DFT results

Task: estimate the r2SCAN meta-GGA result for a pair made of H in an interstitial position and an O substitutional on As in zinc blende gallium arsenide (charge 0, C3v symmetry) (remark: the cell may be too small).
Answer: H–Ga bond length at the defect (64-site supercell, single k-point) 1.538 Å, average O–Ga bond length (3 bonds of the defect O, 64-site supercell, single k-point) 1.997 Å and total spin magnetic moment 0 μ_B